First-principles data

amorphous InGaZnO4, In atom (neighbours O at 2.10, 2.11, 2.15, 2.20 and 2.27 Å; nearest metal Zn at 3.03 Å; 4.53 Å from the defect) at an O vacancy (charge +1; the missing O was bonded to 2 Ga and 1 Zn; nearest metals Ga at 1.7 Å, Zn at 1.9 Å, In at 2.8 Å, Ga at 2.8 Å and In at 3.4 Å)
functional: HSE06 on r2SCAN geometries
remark: a learned potential made the glass; this form is never the stable one in HSE06
s-orbital spin population in the atom's PAW sphere: 0.004 electrons
p spin population ρp inside the atom's PAW sphere: 0.002 electrons
l = 2 spin population in the atom's PAW augmentation sphere: 0.001 electrons